gaseous MoO(SiH3O)(SiH3)(acac)2, acac: acetylacetonate | ωB97X-D3(BJ) (remark: a species has a lower, rearranged form) | permanent electric dipole moment (μ) 1.87 D
gaseous Ir(CH2CHCHCH2)(CH3O) | ωB97X-D3(BJ) | permanent electric dipole moment (μ) 1.43 D
gaseous RhH(EtCp)(CH3) | ωB97X-D3(BJ) | permanent electric dipole moment (μ) 2.33 D
gaseous Ga2(C12H27O4Si)2(Me)4 (C12H27O4Si has SMILES CC(C)(C)O[Si]([O-])(OC(C)(C)C)OC(C)(C)C), from the crystal with space group Pnn2, 2 formula units per primitive cell, hypothetical packing copied from the Al analogue | rev-vdW-DF2 | net dipole moment 1.24 D | average gallium–oxygen bond length 2.009 Å | average gallium–carbon bond length 1.967 Å
gaseous Ir(SiHCl2)(CO)4 | ωB97X-D3(BJ) | permanent electric dipole moment (μ) 3.22 D
gaseous Zr(OMe)3(OSiMe3), name: trimethoxo(trimethylsiloxo)zirconium | ωB97M-V without VV10//ωB97X-D3(BJ) | magnitude of the dipole moment 0.90 D
gaseous HfH3I | ωB97X-D3(BJ) | permanent electric dipole moment (μ) 0.13 D
gaseous C10H30O11Si8 (SMILES C[Si]1(C)O[Si]2(C)O[Si]3(C)O[Si](C)(C)O[Si]4(C)O[Si](C)(O2)O[Si](C)(O1)O[Si](C)(O3)O4), from the crystal with space group Pnna, 8 formula units per primitive cell | rev-vdW-DF2 | net dipole moment 0.53 D | average silicon–oxygen bond length 1.642 Å | average silicon–carbon bond length 1.854 Å
gaseous Mo(N(CH3)2)Cp2Cl | ωB97X-D3(BJ) | permanent electric dipole moment (μ) 5.21 D
gaseous Rh(CH2CHCHCH2)(CH3C(O)O) | ωB97X-D3(BJ) | permanent electric dipole moment (μ) 1.46 D
gaseous Rh(C2H5)(EtCp)I(CO) | ωB97X-D3(BJ) | permanent electric dipole moment (μ) 5.19 D
gaseous Hf(OSi(OSiH3)2(cyclo[C(CH3)CHCHCHCH]))(MeCp)(CH3)2 | ωB97X-D3(BJ) | permanent electric dipole moment (μ) 2.09 D